First-principles data

| Crystal | Case | Functional | Remark | Index of refraction (n) | Birefringence |
|---|---|---|---|---|---|
| α-CuN<sub>3</sub> | at the r2SCAN+D4 geometry | r²SCAN | of the electrons alone, at long wavelengths | 2.51 | 0.975 |